DFT results

Tl₂KBSe₃ (P2₁/m), gap: HSE06, wavelength: 589, thickness: 500 by r²SCAN with independent particles and HSE06's gap → spread of the onset of absorption between polarisations 0.56 eV, absorption coefficient at 589 nm 0.53 per μm, limiting solar efficiency of a film 500 nm thick 16.3 %, electronic permittivity by independent particles 6.73
Th₂YSiN₅ (P4/ncc), gap: G0W0, wavelength: 589, thickness: 500 by r²SCAN with independent particles and G0W0's gap → spread of the onset of absorption between polarisations 0.33 eV, absorption coefficient at 589 nm 0.00 per μm, limiting solar efficiency of a film 500 nm thick 3.3 %, electronic permittivity by independent particles 6.74, Abbe number 15.3